Computed values

1. β-SiC, In-on-C substitution (InC), defect charge +1, spin moment 2 μB, phonon-electron scattering not included: r2SCAN + T-matrix and Boltzmann transport (remark: this method missed its lab check on dopants that give free carriers; the defect's scattering is probably a little low; leaves out scattering by the defect's spin or reorientation; may not be converged in the phonon mesh; rough, as its electronic state depends on the k-points) lattice thermal conductivity κL (300 K, 1e17 defects/cm³) 500 W/(m·K), lattice thermal conductivity κL (300 K, 1e18 defects/cm³) 463 W/(m·K), phonon contribution to the thermal conductivity at room temperature with 1 × 10¹⁹ defects per cm³ 328 W/(m·K), phonon thermal conductivity at room temperature and a defect density of 1 × 10²⁰ cm⁻³ 138 W/(m·K)